We ran r2SCAN+rVV10 with HSE06 band edges on rhombohedral molybdenum disulfide (0001) on a cubic germanium(100) substrate, fit 2 and found that its valence band lineup (MoS$_2$ measured from Ge) is -0.979 eV and its conduction band lineup (MoS$_2$ measured from Ge) is -0.239 eV.

When trigonal lanthanum oxide (0001) on a tetragonal thallium indium diselenide (110) substrate is calculated with r2SCAN+rVV10 with HSE06 band edges, the valence band lineup (La$_2$O$_3$ measured from TlInSe$_2$) is -1.76 eV and the conduction band lineup (La$_2$O$_3$ measured from TlInSe$_2$) is 2.57 eV.